Computed values

crystal & symmetry & case & method & remark & result \\
\hline
ZrCo3B2 & P6/mmm, no. 191 & - & TASK & not checked against measurements; the lattice has imaginary phonons at 295 K in one or more functionals & product ρλ of resistivity and mean free path (constant mean free path, along a) 23.3 ×10⁻¹⁶ Ω m²; product ρλ of resistivity and mean free path (constant mean free path, along c) 5.60 ×10⁻¹⁶ Ω m²; product ρλ of resistivity and mean free path (constant mean free path, averaged over directions) 11.3 ×10⁻¹⁶ Ω m² \\
hydroxylated m-HfO2(-111) with terminal and bridging OH coverages of 2.3 and 2.3 nm⁻² & - & Ti atom (bonded to 4 Cl, and to O of the surface) of intact adsorbed TiCl4, coverage 0.76 per nm² & PBEsol ΔSCF on r²SCAN+rVV10 geometries & not checked against measurements; a bond of the surface opens; less sure, as electrons probably drifted into a level that the hole pulls down; less sure for a transition metal in a compound & core-level Ti 2p3/2 binding-energy shift (relative to Ti bonded to 4 Cl in gaseous TiCl4) -1.94 eV \\
Fe & Im-3m, no. 229 & (110) cleavage through a layer of substitutional Pd on Fe sites, 4.55 Pd per nm² or 1 per 4 primitive cells of the plane, neutral cell, cut between atomic planes 1.97 Å apart & GGA-PBEsol & not checked against measurements & relaxed work of separation (both faces together) 5.10 J/m² \\
gas-phase reaction Zn(acac)2(thf) → Zn(acac)2 + THF & - & acac: acetylacetonato, thf: tetrahydrofuran & r²SCAN-D4//PBE0-D3(BJ) & not checked against measurements & bond dissociation enthalpy at 298 K 25.3 kJ/mol \\
silanol-terminated SiO2 (α-cristobalite, (101) face) with 4.9 single ≡Si–OH sites per nm² & - & O atom (in Cl3H2HfO3Ti; bonded to Ti and Hf) of the adsorbed product of the step Hf-O-H* + TiCl4 → Hf-O-TiCl3* + HCl (earlier: HfCl4 binds at O-H and loses Cl as HCl, then H2O replaces the grafted group's Cl with OH, releasing HCl (three times)), coverage 0.61 per nm² & PBEsol ΔSCF on r²SCAN+rVV10 geometries & not checked against measurements; the product may have lower forms & core-level O 1s binding-energy shift (relative to O bonded to 2 H in gaseous H2O) -3.26 eV \\
a free-standing (-111) film of 3 cation layers cut from monoclinic (P21/c) ZrO2 & - & in-plane lattice relaxed, with areas as cut, bare & HSE06 on r²SCAN+rVV10 geometries & not checked against measurements; the k-mesh can miss a band edge & electron affinity (from the bulk band edge, mean of both faces) 2.63 eV \\
amorphous In-Ga-Zn oxide (In:Ga:Zn = 1:3:2) & - & O atom (bonded to 2 In and 2 Zn at 1.99 to 2.24 Å), defect-free, quenched sample 5 & HSE06 on r²SCAN geometries & such values missed their lab check; a learned potential made the glass & quadrupole coupling C_Q of ¹⁷O 2.09 MHz \\
one Fe atom on free-standing pristine monolayer 1H-MoTe2 & - & - & HSE06+rVV10 on r²SCAN+rVV10 geometries & not checked against measurements; assumes that the spin changes freely & barrier to pass through the sheet from its deepest site 2.01 eV \\